First-principles data

According to MACE-MPA-0 (machine-learned potential), trigonal Al2GaScN4 [P3m1, No. 156] (P3m1 configuration, 30% heteroatomic pairs) has an energy relative to the P3m1 order with 20% unlike pairs of 10.20 meV/atom. At the Stillinger-Weber (force field) level, trigonal Zn4S2SeTe [P3m1, No. 156] (P3m1 configuration, 30% heteroatomic pairs) shows an energy relative to the P3m1 order with 20% unlike pairs of 1.697 meV/atom. According to SevenNet-0 (machine-learned potential), trigonal ordered NbSe1.5Te0.5 [P-3m1, No. 164] (P-3m1 configuration, 5% heteroatomic pairs) (remark: doubtful: it includes the strain energy of another functional's geometry) has an energy relative to the P3m1 order with 20% unlike pairs of 13.87 meV/atom. At the HSE06+D3(BJ) level, trigonal ZnCdMg2Te4 [P3m1, No. 156] (P3m1 configuration, 10% heteroatomic pairs) (remark: doubtful: it includes the strain energy of another functional's geometry) shows an energy relative to the P3m1 order with 20% unlike pairs of -0.779 meV/atom. At the LDA level, Janus SnSSe (P3m1 configuration, 50% heteroatomic pairs) (remark: doubtful: it includes the strain energy of another functional's geometry) shows an energy relative to the P3m1 order with 20% unlike pairs of 2.273 meV/atom. At the LDA level, Cd2Hg3ZnTe6 [P3m1] (P3m1 order with 10% unlike pairs) (remark: doubtful: it includes the strain energy of another functional's geometry) shows an energy relative to the P3m1 order with 20% unlike pairs of 0.556 meV/atom. According to PBE, In2GaAlN4 [P3m1] (P3m1 order with 10% unlike pairs) (remark: doubtful: it includes the strain energy of another functional's geometry) has an energy relative to the P3m1 order with 20% unlike pairs of -4.314 meV/atom. According to rVV10, trigonal Ge2SbGaTe5 [P3m1, No. 156] (P3m1 configuration, 10% heteroatomic pairs) has an energy relative to the P3m1 order with 20% unlike pairs of 6.294 meV/atom. According to LDA, hexagonal ordered ZrSe0.5Te1.5 [P-6m2, No. 187] (P3m1 configuration, 15% heteroatomic pairs) (remark: doubtful: it includes the strain energy of another functional's geometry) has an energy relative to the P3m1 order with 20% unlike pairs of 12.87 meV/atom. According to LDA, trigonal Ge2BiAsTe5 [P3m1, No. 156] (P3m1 configuration, 30% heteroatomic pairs) (remark: doubtful: it includes the strain energy of another functional's geometry) has an energy relative to the P3m1 order with 20% unlike pairs of 4.766 meV/atom. According to PBE+D3, trigonal Hg4S2SeTe [P3m1, No. 156] (P3m1 configuration, 40% heteroatomic pairs) has an energy relative to the P3m1 order with 20% unlike pairs of -0.169 meV/atom. At the PBEsol level, trigonal In4PAs2Sb [P3m1, No. 156] (P3m1 configuration, 30% heteroatomic pairs) shows an energy relative to the P3m1 order with 20% unlike pairs of 0.085 meV/atom.